At the rev-vdW-DF2 level, Mo_ad on the Si-terminated (112) facet of tetragonal MoSi₂ shows a shortest interfacial Mo–Si bond, adsorbate Mo to surface Si of 2.47 Å and a shortest Mo_ads–Mo_surf distance of 3.20 Å.